DFT results

Q: What does vdW-DF3-opt1 give for TlSe-type In$_{0.5}$Ga$_{0.5}$Te (+2% isotropic strain within the (110) plane) (remark: doubtful)?
A: The lowest zone-centre optic mode frequency (negative when imaginary) is -32.77 cm^-1.

Q: What does PBEsol give for IrPtGeSi (No. 31)?
A: The lowest zone-centre optic mode frequency (negative when imaginary) is 66.30 cm^-1, the electron-phonon coupling strength λ is 0.259 and the electronic mean free path at T = 300 K is 11.35 nm.

Task: estimate the HSE06 result for Be$_{2}$Hg$_{4}$TeSe$_{5}$ (No. 8) (biaxially strained by -4.5% in the (001) plane, cell otherwise fixed).
Answer: lowest zone-centre optic mode frequency (negative when imaginary) 25.70 cm^-1

Task: estimate the LDA result for SrMg$_{2}$H$_{6}$ (No. 162) (-2.25% isotropic strain within the (11$\bar{2}$0) plane).
Answer: lowest zone-centre optic mode frequency (negative when imaginary) -97.76 cm^-1